Computed values

When Be at an interstitial site in diamond (carbon) (in the lowest form on its migration path) is calculated with DFT-HSE06 (remark: the same calculation in r2SCAN missed its lab check), the isotropic elastic dipole in charge state +2 with the Fermi level at the VBM (positive for lattice expansion) is 17.8 eV.
We ran DFT-r2SCAN on a substitutional Tc atom in Si (elemental silicon) (in its lowest form at each charge) and found that its isotropic elastic dipole in charge state -1 with the Fermi level at the VBM (positive for lattice expansion) is -0.4 eV.
We ran RPBE on a Cl-on-N substitution in TiN (titanium(III) nitride) (remark: not checked against measurements) and found that its isotropic elastic dipole (positive for lattice expansion) is 21.1 eV.
We ran DFT-PBEsol on a substitutional P atom in Ag (metallic silver) (remark: this method missed its lab check) and found that its isotropic elastic dipole (positive for lattice expansion) is -0.8 eV.
When Na at an interstitial site in MgO (magnesium monoxide) (in the lowest form on its migration path) is calculated with DFT-PBEsol (remark: a rival form or path lies close; not checked against measurements), the isotropic elastic dipole in charge state +1 with the Fermi level at the VBM (positive for lattice expansion) is 20.7 eV.
We ran DFT-r2SCAN on Zn on Al's site in B2 RuAl (space group Pm-3m) (remark: not checked against measurements) and found that its isotropic elastic dipole (positive for lattice expansion) is 0.1 eV.
We ran RPBE on an Y-on-Ni substitution in CsCl-type nickel monoaluminide (remark: not checked against measurements) and found that its isotropic elastic dipole (positive for lattice expansion) is 21.1 eV.
When Si on C's site in 3C-SiC (space group F-43m) (in its lowest form at each charge) is calculated with DFT-HSE06 (remark: not checked against measurements), the isotropic elastic dipole in charge state 0 (positive for lattice expansion) is 22.4 eV.
When a substitutional Sc atom in Mo (molybdenum) is calculated with RPBE (remark: the same calculation in PBEsol missed its lab check), the isotropic elastic dipole (positive for lattice expansion) is 5.1 eV.
We ran DFT-HSE06 on a substitutional Sb atom in Ge (germanium) (in its lowest form at each charge) and found that its isotropic elastic dipole in charge state +1 with the Fermi level at the VBM (positive for lattice expansion) is 5.6 eV.
We ran DFT-PBEsol on a substitutional Co atom in Ir (iridium) (remark: this method missed its lab check) and found that its isotropic elastic dipole (positive for lattice expansion) is -7.6 eV.
When In on Pt's site in Pt (space group Fm-3m) is calculated with RPBE (remark: the same calculation in PBEsol missed its lab check), the isotropic elastic dipole (positive for lattice expansion) is 5.8 eV.
We ran DFT-HSE06 on a B-on-In substitution in InP (indium monophosphide) (in its lowest form at each charge) and found that its isotropic elastic dipole in charge state 0 (positive for lattice expansion) is -16.4 eV.
When Al at an interstitial site in GaP (gallium monophosphide) (in the lowest form on its migration path) is calculated with DFT-HSE06 (remark: not checked against measurements), the isotropic elastic dipole in charge state +3 with the Fermi level at the VBM (positive for lattice expansion) is 12.4 eV.
When a Fe-on-Ni substitution in fluorite-type nickel disilicide is calculated with RPBE (remark: not checked against measurements), the isotropic elastic dipole (positive for lattice expansion) is -4.5 eV.
We ran DFT-PBEsol on an Al-on-Zr substitution in rock-salt zirconium(III) nitride (space group No. 225) (remark: not checked against measurements) and found that its isotropic elastic dipole (positive for lattice expansion) is -8.9 eV.
We ran DFT-HSE06 on Li at an interstitial site in zinc-blende boron nitride (in the lowest form on its migration path) (remark: not checked against measurements) and found that its isotropic elastic dipole in charge state +1 with the Fermi level at the VBM (positive for lattice expansion) is 14.3 eV.
We ran DFT-r2SCAN on Ru on Co's site in fluorite-type CoSi2 (space group Fm-3m) (remark: not checked against measurements) and found that its isotropic elastic dipole (positive for lattice expansion) is 8.8 eV.
When a Ti-on-Sc substitution in L12 scandium trialuminide (space group No. 221) is calculated with DFT-r2SCAN (remark: not checked against measurements), the isotropic elastic dipole (positive for lattice expansion) is -4.1 eV.
When a substitutional Zr atom in bcc elemental iron (space group No. 229) is calculated with DFT-PBEsol (remark: the same calculation in RPBE missed its lab check), the isotropic elastic dipole (positive for lattice expansion) is 13.7 eV.
When antisite As on the Ga sublattice in GaAs (gallium monoarsenide) (in its lowest form at each charge) is calculated with DFT-r2SCAN, the isotropic elastic dipole in charge state 0 (positive for lattice expansion) is 5.2 eV.
When Zn at an interstitial site in zinc-blende Si<sub>0.5</sub>Ge<sub>0.5</sub> (an ordered alloy, in the lowest form on its migration path) is calculated with DFT-r2SCAN (remark: a rival form or path lies close; not checked against measurements), the isotropic elastic dipole in charge state +2 with the Fermi level at the VBM (positive for lattice expansion) is 7.2 eV.
When a substitutional Ge atom in Ta (elemental tantalum) (space group No. 229) is calculated with RPBE (remark: the same calculation in PBEsol missed its lab check), the isotropic elastic dipole (positive for lattice expansion) is -3.2 eV.
When interstitial B in Al (space group Fm-3m) (in the lowest form on its migration path) is calculated with DFT-PBEsol (remark: this method missed its lab check), the isotropic elastic dipole (positive for lattice expansion) is 5.3 eV.